B$_{2}$AsP in #122, (100)-oriented surface / r2SCAN+rVV10 / ionization energy 5.28 eV
BaSiF$_{6}$ in #166, (11-20)-oriented surface / r2SCAN+rVV10 / ionization energy 9.11 eV
β-Ga$_{2}$Se$_{3}$ in #9, (010)-oriented surface / DFT-r2SCAN / ionization energy 5.67 eV
Zr$_{2}$CuO$_{5}$ in #2, (100)-oriented surface / r2SCAN+U+rVV10 / ionization energy 5.66 eV
V$_{4}$CdMg$_{3}$F$_{16}$ in #35, (100)-oriented surface / r2SCAN+U / ionization energy 4.38 eV
NbInZn$_{2}$N$_{4}$ in #31, (010)-oriented surface / r2SCAN+rVV10 / ionization energy 5.82 eV
CePbBa$_{2}$O$_{6}$ in #14, (11-2)-oriented surface / DFT-r2SCAN / ionization energy 5.73 eV
IrSnZnMgSbO$_{8}$ in #4, (100)-oriented surface / DFT-r2SCAN / ionization energy 5.36 eV
TaAgCa$_{2}$O$_{6}$ in #11, (12-1)-oriented surface / DFT-r2SCAN / ionization energy 6.97 eV
Mo$_{2}$WTa$_{2}$O$_{14}$ in #166, (0001)-oriented surface / r2SCAN+rVV10 / ionization energy 8.84 eV
PdCs$_{6}$I$_{4}$ in #167, (11-20)-oriented surface / r2SCAN+rVV10 / ionization energy 2.59 eV
W$_{2}$Y$_{4}$CaO$_{12}$ in #12, (11-2)-oriented surface / DFT-r2SCAN / ionization energy 4.94 eV
Al2Si2O7 in C2/m, (110) surface / DFT-r2SCAN / ionization energy 8.22 eV
Ta$_{2}$BaSe$_{4}$ in #57, (110)-oriented surface / DFT-r2SCAN / ionization energy 3.57 eV
HfPbO$_{3}$ in #148, (0001)-oriented surface / DFT-r2SCAN / ionization energy 5.03 eV
WAcN$_{3}$ in #161, (11-20)-oriented surface / r2SCAN+rVV10 / ionization energy 5.09 eV